| Formula | Symmetry | System | Theory | Frequency at 50% cumulative lattice thermal conductivity [cm-1] | Frequency at 90% cumulative lattice thermal conductivity [cm-1] |
|---|---|---|---|---|---|
| monoclinic Ag2CoCr2S6 | #12 | at 300 kelvin | r2SCAN | 72 | 159 |